| compound | space group | system | method | remark | result |
|---|---|---|---|---|---|
| Cu2F6U | P321, trigonal | - | SevenNet-0 (machine-learned potential) | - | shear modulus (VRH average) 7.35 GPa; Hill-averaged Young's modulus 21.26 GPa; c11 64.72 GPa; c12 59.95 GPa; c13 64.46 GPa; c33 121.5 GPa |
| Co4Ni3Ga | I4/mmm | +0.5% biaxial strain in the (001) plane | PET-OMat-S (machine-learned potential) | - | strain-induced change in total energy 0.413 meV/atom; half-trace of the in-plane stress tensor (compression negative) 1.167 GPa |
| ordered Ba0.5Sr0.5F | R-3m, rhombohedral | - | HSE06 | - | computed band gap Eg 0.00 eV |
| AgGaU | P6_3/mmc, hexagonal | - | HSE06 | - | magnetic moment 1.05 μB/atom |
| BeCu2ZrS4 | P1 | - | r²SCAN | - | CBM effective mass 1.31 m0 |
| Al5IrTi4 | P4/mmm, tetragonal | - | BEEF-vdW | - | ΔEf -0.51 eV/atom |
| As4Lu3Zr | Cmmm, orthorhombic | lattice fixed to that of Y3ZrAs4 | r²SCAN | - | electronic density of states near the Fermi level (within about 0.2 eV) 0.242 states/eV per atom; shear modulus (VRH average) 59.65 GPa; Hill-averaged Young's modulus 141.8 GPa; VRH Poisson's ratio 0.188; aggregate compressional wave velocity VP 4.368 km s⁻¹; isotropic aggregate VS 2.707 km s⁻¹ |
| Co7Ir5 | P3m1, trigonal | - | LDA | not the ground state | magnetic moment 0.97 μB/atom |
| In5GaAlN7 | R3m | -1% uniaxial strain along [0001] | MS0 | - | CBM effective mass 0.11 m0 |
| Y2SeH4 | R-3m | on the lattice of La2SeH4 | HSE06 | - | computed band gap Eg 2.14 eV |
| Pd2Si2TiW | P2_1/m, monoclinic | - | PET-OMat-S (machine-learned potential) | - | wavenumber of the lowest-lying optical phonon at the Brillouin zone centre (negative if imaginary) 75.05 cm-1 |
| ordered Pd2AgZn0.5Cd0.5 | P4/mmm, tetragonal | - | PET-MAD-S 1.6 (machine-learned potential) | - | bulk modulus 125 GPa |